Computed values

RPBE//rev-vdW-DF2 run on atomic H adsorbed on Ru(10-15) precovered with 7.4 CH3 per nm², 1.35 nm² cell (remark: the same calculation in rev-vdW-DF2 missed its lab check on clean surfaces) finished: formation energy w.r.t. H2 gas = -0.25 eV, adsorption energy relative to that on the clean surface (positive = destabilized) = 0.28 eV
DFT (r2SCAN) run on O_i near the a-HfO2/a-In2O3 interface, 2.5 Å past interface 1 into the amorphous HfO2, for q = +2 bound to 2 Hf + 1 O, for q = -2 bound to 3 Hf, E_F at the a-In2O3 valence-band edge, reference O2 molecules (remark: one site in one model; the defect moves or rebonds away from this site; not checked against measurements) finished: E_f (q = -1) = 1.51 eV
RPBE//rev-vdW-DF2 run on CH3O adsorbed on Ir(111) precovered with 1.9 (EtCp) per nm², 1.61 nm² cell (remark: the same calculation in rev-vdW-DF2 missed its lab check on clean surfaces) finished: formation energy taking CH4(g), H2O(g) and H2(g) as reference states = 2.23 eV
DFT (r2SCAN) run on carbon on the silicon site near the interface of nitrided SiO2 on 4H-SiC(11-20), 6.8 Å into the 4H-SiC from interface 1, at a site bonded to 4 C, Fermi level at the VBM of 4H-SiC, against graphite and Si (remark: one site in one model; not checked against measurements) finished: E_f (q = 0) = 3.81 eV
HISS run on P-vacancy defect near the interface of a pseudomorphically strained In0.5Ga0.5P epilayer on GaAs(001), 0.7 Å into the In0.5Ga0.5P from interface 1, at a site bonded to 3 Ga + 1 In, Fermi level at the VBM of GaAs, against black P (remark: one site in one model; not checked against measurements) finished: E_f (q = +3) = 2.89 eV, E_f (q = +2) = 2.94 eV, E_f (q = +1) = 2.70 eV, E_f (q = 0) = 3.60 eV
DFT (r2SCAN) run on chlorine interstitial (Cl_i) in amorphous InGaZnO4, at a site where it rests at charge -1 as a chloride ion, with Cl bonded to Zn at 2.39 Å, Ga at 2.57 Å, In at 2.57 Å, Fermi level at the conduction band minimum, against ½Cl2 (remark: a learned potential made the glass; not checked against measurements; one site in one model) finished: E_f (q = -1) = 0.06 eV
HISS run on H_i near the a-HfO2/a-SiO2 interface, 1.8 Å from interface 1 in a-HfO2, bonded to 1 O for q = +1 and to 2 Hf for q = -1, E_F at the VBM of a-HfO2, relative to H2 molecules (remark: one site in one model; not checked against measurements) finished: E_f (q = -1) = 5.31 eV
DD-PBE0 run on H interstitial in amorphous In-Al-O (In:Al = 2:1), mean over sites, Fermi level at the conduction band minimum, against ½H2 (remark: a learned potential made the glass; not checked against measurements; some of its traps are shallow in r2SCAN, and may ionise in a larger cell) finished: E_f (q = -1) = 0.04 eV